orthorhombic tungsten chromium oxide (WCrO6) [Imma, orthorhombic] by vdW-DF-cx => formation energy per atom -1.90 eV per atom